Computed values

* AgTaWO₆ (space group R3): HSE06 calculated E_g^dir 3.38 eV, calculated fundamental gap including spin–orbit effects 3.18 eV, ρ 8.11 g cm⁻³, energy above the lowest-energy combination of other phases 38 meV atom⁻¹
* Ca₂TaMoO₆ (space group P2₁/c), temperature: 300: r2SCAN+U four-phonon contribution to the total scattering rate of heat-carrying phonons at room temperature (BTE, r2SCAN+U) 7.5 %, thermal-conductivity-weighted median phonon mean free path Λ_50 at room temperature (Boltzmann transport, r2SCAN with Hubbard U) 38.9 nm, r2SCAN+U isotope effect P = κ_pure/κ_nat − 1 on the lattice thermal conductivity at room temperature 0.44 %
* Cu₂MgSiSe₃S (space group Cm): r2SCAN+rVV10 G-modulus 27 GPa, Young's modulus 72 GPa
* LuSc₃Mn₄Si₄ (space group Pm): r2SCAN+rVV10 largest atomic magnetic moment 3.42 μ_B, J_s 0.00 T, Fermi-level spin polarization magnitude 0.00 %, energy advantage of parallel spin alignment over the best alternative arrangement -128 meV per magnetic atom
* ZrIn (space group P4/mmm): r²SCAN incompressibility 101 GPa
* triplite manganese(II) phosphate fluoride: r²SCAN energy of the first peak relative to the first inflection point 2.4 eV
* 1T-niobium ditelluride: r2SCAN+rVV10, for the best-conducting or the mean polarisation (remark: above a zero of ε1 at 0.92 eV that is too damped to count) lowest plasmon energy for the most conductive or the average polarisation 18.26 eV
* LaFeSi (space group P4/nmm): r2SCAN, from the optical spectrum Drude plasma frequency 2.17 eV
* AgCoF₅ (space group C2/c): r2SCAN+U ΔE_f -1.79 eV per atom
* YSc2S4 (space group Cmmm): r²SCAN ρ 3.48 g cm⁻³, energy above the lowest-energy combination of other phases 80 meV atom⁻¹, cohesive energy 5.64 eV per atom, D(E_F) 0.26 per eV per atom
* LiCaPb (space group P-6m2), (10-12) surface: r²SCAN γ_surf 0.73 J m⁻²
* TaGe2 (space group P6222), compare: mixture: LDA calculated E_g (LDA) 0.00 eV; vs measured: band gap = 0 eV (C40, a metal, no gap)